Calculated properties

1. AgCuF6 (R-3), (11-20) surface, 10.5 Å film: PBEsol+U (remark: doubtful: it includes the strain energy of another functional's geometry) surface energy σ 0.39 J/m^2
2. CsCaBr₃ (Cmcm, orthorhombic), (100) facet, 8.6 Å thick layer: r2SCAN meta-GGA surface energy σ 0.32 J/m^2
3. Pd₈Cu₂In (C2/m, monoclinic), (001) facet, 11.8 Å thick layer: HSE06 hybrid DFT (remark: doubtful: it includes the strain energy of another functional's geometry) surface energy σ 1.56 J/m^2
4. Mg₂Tl (P6̄2m, hexagonal), (101̄0) facet, 7.0 Å thick layer: HSEsol (remark: doubtful: it includes the strain energy of another functional's geometry) surface energy σ 0.69 J/m^2
5. ordered Ga₀.₅Al₀.₅P (C2/m, monoclinic), (100) facet, 19.3 Å thick layer: HSE06 hybrid DFT surface energy σ 0.44 J/m^2
6. V₄Rh (C2/m, monoclinic), (010) facet, 8.3 Å thick layer: r2SCAN meta-GGA surface energy σ 2.82 J/m^2
7. CaYIr (F4̄3m, cubic), (110) facet, 21.4 Å thick layer: DFT (PBEsol) surface energy σ 0.99 J/m^2
8. HfSbTe (Immm), (100) surface, 3.8 Å film: TM (remark: doubtful: it includes the strain energy of another functional's geometry) surface energy σ 1.06 J/m^2
9. Sc₃RuRh₂Ga₃ (P6̄2m, hexagonal), (101̄0) facet, 6.3 Å thick layer: r2SCAN meta-GGA surface energy σ 1.76 J/m^2
10. Ba₄SbBiO (I4mm, tetragonal), (100) facet, 5.2 Å thick layer: r2SCAN meta-GGA surface energy σ 0.45 J/m^2
11. FeSi-type PdAl, (110) facet, 13.7 Å thick layer: HSE06 hybrid DFT (remark: doubtful: it includes the strain energy of another functional's geometry) surface energy σ 1.86 J/m^2
12. TiTaMoIr (F4̄3m, cubic), (110) facet, 4.4 Å thick layer: r2SCAN meta-GGA surface energy σ 2.71 J/m^2
13. YScCS (R3m), (11-20) surface, 8.9 Å film: HSE06 hybrid DFT (remark: doubtful: it includes the strain energy of another functional's geometry) surface energy σ 1.77 J/m^2
14. LaNi₂BiSb (P4/nmm, tetragonal), (100) facet, 6.8 Å thick layer: r2SCAN meta-GGA surface energy σ 0.86 J/m^2
15. alpha-UO3 (P-3m1), (10-10) surface, 9.8 Å film: PBEsol+U (remark: doubtful: it includes the strain energy of another functional's geometry) surface energy σ 0.64 J/m^2
16. RbCrCl₃ (C2/c, monoclinic), (100) facet, 12.0 Å thick layer: HSE06 hybrid DFT (remark: not the ground state) surface energy σ 0.10 J/m^2
17. Sc2PdAu (P4/mmm), (110) surface, 7.0 Å film: r2SCAN+SOC surface energy σ 1.25 J/m^2
18. CrFe5Ni6 (C2/m), (100) surface, 6.1 Å film: MEAM (force field) surface energy σ 1.95 J/m^2
19. Na₂TlPS₄ (I4̄2m, tetragonal), (100) facet, 10.6 Å thick layer: HSE06 hybrid DFT surface energy σ 0.26 J/m^2
20. Cd2HgO3 (R-3m), (11-20) surface, 3.4 Å film: MACE-MPA-0 (machine-learned potential) surface energy σ 0.40 J/m^2
21. Cs₂HgSnTe₄ (I4̄2m, tetragonal), (100) facet, 4.5 Å thick layer: DFT (PBEsol) surface energy σ 0.19 J/m^2
22. KGeVCl₆ (P312, trigonal), (112̄0) facet, 9.8 Å thick layer: HSE06 hybrid DFT surface energy σ 0.11 J/m^2
23. InSnSe₃ (P1̄, triclinic), (001) facet, 14.4 Å thick layer: optPBE-vdW (remark: doubtful: it includes the strain energy of another functional's geometry) surface energy σ 0.37 J/m^2
24. TaW₂Mo₈ (C2/m, monoclinic), (100) facet, 11.2 Å thick layer: PET-OMat-S (machine-learned potential) surface energy σ 3.41 J/m^2
25. monoclinic ZnAs₂, (001) facet, 7.8 Å thick layer: HSE12 (remark: doubtful: it includes the strain energy of another functional's geometry) surface energy σ 0.61 J/m^2
26. Cu₂HgSiS₂Se₂ (Fmm2, orthorhombic), (110) facet, 13.9 Å thick layer: r2SCAN meta-GGA surface energy σ 0.54 J/m^2
27. CaInO₂Cl (C2/m, monoclinic), (100) facet, 16.2 Å thick layer: DFT-LDA (remark: doubtful: it includes the strain energy of another functional's geometry) surface energy σ 0.92 J/m^2
28. Ca₄S₃ (R3̄m, rhombohedral), (101̄1) facet, 10.2 Å thick layer: HSE06 hybrid DFT (remark: doubtful: it includes the strain energy of another functional's geometry) surface energy σ 1.02 J/m^2
29. V₃CoNi₂ (P4/mmm, tetragonal), (101) facet, 9.8 Å thick layer: HISS (remark: doubtful: it includes the strain energy of another functional's geometry) surface energy σ 3.26 J/m^2
30. TiMo₂Al (F4̄3m, cubic), (110) facet, 8.8 Å thick layer: EAM (force field) surface energy σ 1.52 J/m^2
31. AuAlS₂ (P4₂/m, tetragonal), (101) facet, 4.2 Å thick layer: r2SCAN+SOC (remark: doubtful: it includes the strain energy of another functional's geometry) surface energy σ 0.42 J/m^2
32. La₂Au₂Ga (P4/mbm, tetragonal), (100) facet, 7.9 Å thick layer: DFT (PBEsol) surface energy σ 1.04 J/m^2